Calculated properties

According to HSE06, a H–Sc defect pair (Hᵢ–Sc_Hf) in monoclinic HfO₂ (charge +1, spin 1/2, about C1 symmetry, nucleus: Hf with 7 O at 2.02 to 2.26 Å, 2.15 Å from the atom with the most spin) (remark: the isotropic part lacks core polarization) has a principal component of A(¹⁷⁷Hf) with the smallest absolute value of -18.2 MHz, a hafnium-177 hyperfine interaction tensor eigenvalue with the middle absolute value of -19.3 MHz and a ¹⁷⁷Hf A-tensor eigenvalue of largest magnitude of -21.0 MHz.

At the RPBE//r2SCAN+rVV10 level, the etch step (*O)3Si(OSi(CH3)3) + HF(g) + NH3(g) → (*O)3SiF + NH3(g) + Si(CH3)3(OH)(g) (HF replacing OSi(CH3)3, with NH3 as the proton's relay) on amorphous SiO2 with 2.1 OSiMe3 and 2.1 OH per nm² (at the Si that starts bonded to O at 1.59, O at 1.61, O at 1.65 and O at 1.65 Å, whose 1.59 Å bond breaks, 1.45 nm² cell) (remark: r2SCAN+rVV10 missed its lab check on barriers; one patch of a glass that a learned potential made; one site of one small amorphous model; the saddle covers only part of the step) shows a ΔE‡ from an intermediate of 1.42 eV, a ΔETS vs. isolated reactants of 0.76 eV, a reverse activation barrier with respect to the adsorbed final state of 1.27 eV and an overall energy barrier (largest increase from any state to a subsequent one, including desorption) of 1.42 eV.